DD-RSH-CAM gives Cu_Ga in zinc-blende gallium(III) arsenide (remark: spin-orbit coupling matters here, and is left out; may be too deep; less sure for a partly filled d or f shell; this method missed its lab check) an acceptor ionization energy (0/1−) of 0.24 eV, a transition level ε(0/1−) measured down from the CBM of 1.33 eV, a transition level ε(1−/2−) measured from the VBM of 0.66 eV and a transition level ε(1−/2−) measured down from the CBM of 0.91 eV. As measured, GaAs (F-43m) has a defect level above the valence band of 0.19 eV (for Cu, acceptor, one of five levels), a defect level above the valence band of 0.15 eV (for Cu, first acceptor level), a defect level above the valence band of 0.14 eV (for Cu, acceptor, second of five levels) and a defect level above the valence band of 0.15 eV (for Cu, double acceptor, first ionisation level).

r²SCAN predicts that Ge_Al in zinc-blende aluminum arsenide (F-43m) (lowest-energy configuration for each charge state) (remark: not checked against measurements) has a transition level ε(1+/0) measured from the VBM of 1.56 eV, a rate of change with pressure of ET − EV for the (+1/0) level of 31 meV/GPa and a pressure dependence of the (+1/0) level depth below EC, d(EC − ET)/dP of -50 meV/GPa.

r2SCAN+rVV10 predicts that Ga-site In in free-standing GaS single layer (remark: the carrier is lower when delocalised; such values missed their lab check) has an acceptor ionization energy (0/1−) of 3.19 eV, a transition level ε(0/1−) measured down from the CBM of -0.38 eV and an absolute (0/-1) transition level (vacuum level = 0) of -3.30 eV.

DD-RSH-CAM gives Mo on Sc's site in ScAl7N8 (Cm) (an ordered alloy) (remark: less sure for a partly filled d or f shell) an acceptor ionization energy (0/1−) of 4.96 eV and a transition level ε(0/1−) measured down from the CBM of 1.06 eV.

dielectric-dependent range-separated hybrid r2SCAN gives O on S's site in free-standing monolayer SnS (puckered) (remark: one charge is never the lowest in HSE06 (negative U); an unsure charge correction; such values missed their lab check) a transition level ε(2+/1+) measured from the VBM of 0.48 eV, a transition level ε(2+/1+) measured down from the CBM of 2.61 eV and an absolute (+2/+1) transition level (vacuum level = 0) of -5.19 eV.

r²SCAN gives Zr_Al in 2H-aluminum nitride (lowest-energy configuration for each charge state) (remark: not checked against measurements) an acceptor ionization energy (0/1−) of 4.64 eV, a rate of change with pressure of ET − EV for the (0/-1) level of 8 meV/GPa and a pressure dependence of the (0/-1) level depth below EC, d(EC − ET)/dP of 34 meV/GPa.

HSE predicts that substitutional Re on the Hf site in freestanding 1T-HfS2 monolayer (remark: a charge is only barely stable; such values missed their lab check) has a transition level ε(1+/0) measured from the VBM of 0.04 eV, a donor ionization energy (1+/0) of 2.14 eV and an absolute (+1/0) transition level (vacuum level = 0) of -7.02 eV.

HSE gives Ga_Zr in zircon-type ZrSiO4 (remark: the host's gap may be too narrow; not checked against measurements) a transition level ε(1+/1−) measured from the VBM of 0.92 eV and a transition level ε(1+/1−) measured down from the CBM of 5.53 eV.

HSE predicts that V_In in bixbyite indium(III) oxide (In site surrounded by 6 O atoms averaging 2.19 Å away, m_tot(q = -1) = 0 μB, m_tot(q = -2) = 1 μB, q = -1 not in its ground-state configuration) (remark: one charge is never the lowest (negative U); a lower electronic state was found; the host itself traps this carrier about as well) has a transition level ε(1−/2−) measured from the VBM of 0.09 eV and a transition level ε(1−/2−) measured down from the CBM of 2.51 eV.

r2SCAN+rVV10 predicts that interstitial S inside the layer in free-standing monolayer WS2 (2H) under 4% biaxial tension (remark: the same atoms are lower as another defect; an unsure charge correction; such values missed their lab check) has a transition level ε(0/2−) measured from the VBM of 1.60 eV, a transition level ε(0/2−) measured down from the CBM of -0.58 eV and an absolute (0/-2) transition level (vacuum level = 0) of -4.09 eV.

DD-RSH-CAM predicts that Zn_i in 3R-molybdenum disulphide (R3m) (remark: a lower state may be missing; a less sure level; may be too deep; this method missed its lab check) has a transition level ε(2+/1+) measured from the VBM of 0.63 eV, a transition level ε(2+/1+) measured down from the CBM of 0.75 eV, a transition level ε(1+/0) measured from the VBM of 0.95 eV and a donor ionization energy (1+/0) of 0.43 eV.

HSE predicts that F on Sb's site in zinc-blende InSb (F-43m) (remark: an unsure finite-size correction; a charge may not be stable; spin-orbit coupling matters here, and is left out; this method missed its lab check) has a transition level ε(2+/0) measured from the VBM of 0.22 eV and a transition level ε(2+/0) measured down from the CBM of 0.14 eV.

HISS gives Be on C's site in 4H-SiC (P63mc) (on the quasi-cubic site of C, net spin 2 μB at charge +2 and 3 μB at charge +1, in a metastable form at charge +2) (remark: it has rearranged away from the named sites; one charge is never the lowest (negative U); this method missed its lab check) a transition level ε(2+/1+) measured from the VBM of 1.01 eV and a transition level ε(2+/1+) measured down from the CBM of 2.67 eV.

r2SCAN with HSE06 band edges gives interstitial Cr in zinc-blende GaP (F-43m) (remark: a lower state may be missing; less sure for a partly filled d or f shell; a charge may not be stable) a transition level ε(2+/1+) measured from the VBM of 0.12 eV, a transition level ε(2+/1+) measured down from the CBM of 2.14 eV, an acceptor ionization energy (0/1−) of 2.25 eV and a transition level ε(0/1−) measured down from the CBM of 0.01 eV.

DD-PBE0 on r2SCAN geometries gives an extra indium atom in sp² amorphous BN (ground-state site in each structural model, averaged over models) (remark: not checked against measurements; the glass is a bond-switching model; charge or spin leaves the guest in some cells; this method may prefer other sites; an electronic state is unsure; inside a band) a transition level ε(3+/2+) measured from the VBM of -0.17 eV.

r2SCAN+rVV10 with spin–orbit coupling gives substitutional Br on the S site in freestanding 1T-PtS2 monolayer (remark: such values missed their lab check) a transition level ε(1+/0) measured from the VBM of 0.97 eV, a donor ionization energy (1+/0) of 1.05 eV, an absolute (+1/0) transition level (vacuum level = 0) of -5.63 eV, an acceptor ionization energy (0/1−) of 1.99 eV, a transition level ε(0/1−) measured down from the CBM of 0.03 eV and an absolute (0/-1) transition level (vacuum level = 0) of -4.61 eV.

dielectric-dependent range-separated hybrid r2SCAN gives (Ti_MoV_Te) pair in suspended monolayer 2H-MoTe2 (remark: such values missed their lab check) a transition level ε(1−/2−) measured from the VBM of 1.51 eV, a transition level ε(1−/2−) measured down from the CBM of 0.39 eV and an absolute (-1/-2) transition level (vacuum level = 0) of -3.89 eV.

HSE gives P_Si–O_i in β-silicon nitride (P63/m) (lowest-energy configuration for each charge state) (remark: the pair may not be bound; not checked against measurements) a transition level ε(1+/0) measured from the VBM of 1.35 eV, a rate of change with pressure of ET − EV for the (+1/0) level of -9 meV/GPa and a pressure dependence of the (+1/0) level depth below EC, d(EC − ET)/dP of 23 meV/GPa.

G0W0 from r2SCAN + r2SCAN relaxation energies predicts that Ti_Ta in B-tantala (remark: less sure for a partly filled d or f shell; the host's gap is unsure; not converged with the cell's size; not checked against measurements) has a transition level ε(1−/2−) measured from the VBM of 4.63 eV.

G0W0 from r2SCAN + r2SCAN relaxation energies gives Cu_Y in cubic yttria (Ia-3) (8a site, CN = 6 (O), d_avg = 2.28 Å) (remark: less sure for a partly filled d or f shell; the carriers may be the host's own; a charge may not be stable; the host's gap may be too narrow; a doubtful quasiparticle; not converged with the cell's size; not checked against measurements) a transition level ε(2+/1+) measured from the VBM of 0.59 eV.

r²SCAN predicts that Cd on Si's site in zinc-blende SiGe (F-43m) (an ordered alloy, net spin 2 μB at charge 0 and 1 μB at charge -1) (remark: the spin is unsure; less sure for a partly filled level; this method missed its lab check) has an acceptor ionization energy (0/1−) of 0.22 eV and a transition level ε(0/1−) measured down from the CBM of 0.56 eV.

r2SCAN with HSE06 band edges + a polaron self-interaction correction predicts that Ga_Hf in orthorhombic ordered Hf0.5Zr0.5O2 (Cmmm) (remark: the host's gap may be too narrow; the carriers probably lie mostly on the host's atoms; this method missed its lab check) has an acceptor ionization energy (0/1−) of 0.78 eV and a transition level ε(0/1−) measured down from the CBM of 4.51 eV.

r2SCAN with HSE06 band edges gives Ni_Ti in rutile (titania) (remark: less sure for a partly filled d or f shell; the host's gap is unsure; this method missed its lab check) an acceptor ionization energy (0/1−) of 1.01 eV, a transition level ε(0/1−) measured down from the CBM of 2.37 eV, a transition level ε(1−/2−) measured from the VBM of 1.26 eV and a transition level ε(1−/2−) measured down from the CBM of 2.11 eV.

HSE gives O_i in wurtzite gallium(III) nitride (lowest-energy configuration for each charge state) (remark: the same atoms are lower as another defect; not checked against measurements) a transition level ε(1+/0) measured from the VBM of 1.15 eV, a rate of change with pressure of ET − EV for the (+1/0) level of -12 meV/GPa and a pressure dependence of the (+1/0) level depth below EC, d(EC − ET)/dP of 50 meV/GPa.

r2SCAN with HSE06 band edges predicts that Ta_i in corundum-type gallium(III) oxide (remark: a lower state may be missing; spin-orbit coupling matters here, and is left out; less sure for a partly filled d or f shell; an unsure finite-size correction; the host's gap may be too narrow) has a transition level ε(5+/3+) measured from the VBM of 3.14 eV and a transition level ε(5+/3+) measured down from the CBM of 1.50 eV.

HSE gives B_i in alpha-quartz silicon dioxide (P3221) (lowest-energy configuration for each charge state) (remark: not checked against measurements) a transition level ε(1+/1−) measured from the VBM of 4.74 eV, a rate of change with pressure of ET − EV for the (+1/-1) level of 17 meV/GPa and a pressure dependence of the (+1/-1) level depth below EC, d(EC − ET)/dP of 88 meV/GPa.

HSE gives W_Hf in m-hafnia (remark: spin-orbit coupling matters here, and is left out; less sure for a partly filled d or f shell; the host's gap may be too narrow) a transition level ε(2+/1+) measured from the VBM of 2.81 eV, a transition level ε(2+/1+) measured down from the CBM of 2.87 eV, a transition level ε(1+/0) measured from the VBM of 3.46 eV and a donor ionization energy (1+/0) of 2.22 eV.

r2SCAN with HSE06 band edges gives Zn_i in cubic boron arsenide (remark: a lower state may be missing) a transition level ε(2+/1+) measured from the VBM of 1.21 eV and a transition level ε(2+/1+) measured down from the CBM of 0.62 eV.

HSE gives H_i in monoclinic zirconium dioxide (P21/c) (spin magnetic moments of 0 and 1 μB in charge states +1 and 0, respectively) (remark: one charge is never the lowest (negative U)) a transition level ε(1+/0) measured from the VBM of 5.05 eV and a donor ionization energy (1+/0) of 0.24 eV.

DD-r2SCAN gives Ni on B's site in BN (F-43m) (in its lowest form at each charge) (remark: not checked against measurements) an acceptor ionization energy (0/1−) of 3.04 eV, a rate of change with pressure of ET − EV for the (0/-1) level of 7 meV/GPa and a pressure dependence of the (0/-1) level depth below EC, d(EC − ET)/dP of -3 meV/GPa.

r2SCAN+rVV10 with spin–orbit coupling predicts that substitutional W on the Zr site in freestanding 1T-ZrSe2 monolayer (remark: such values missed their lab check) has a transition level ε(2+/1+) measured from the VBM of -0.30 eV, a transition level ε(2+/1+) measured down from the CBM of 0.99 eV, an absolute (+2/+1) transition level (vacuum level = 0) of -6.13 eV, a transition level ε(1+/0) measured from the VBM of 0.01 eV, a donor ionization energy (1+/0) of 0.68 eV and an absolute (+1/0) transition level (vacuum level = 0) of -5.82 eV.

DD-RSH-CAM predicts that B_i in monoclinic arsenic selenide (As2Se3) (C2/m) (remark: a charge may not be stable; a lower state may be missing; this method missed its lab check) has a transition level ε(3+/1+) measured from the VBM of 0.25 eV, a transition level ε(3+/1+) measured down from the CBM of 0.69 eV, a transition level ε(1+/3−) measured from the VBM of 0.79 eV and a transition level ε(1+/3−) measured down from the CBM of 0.14 eV.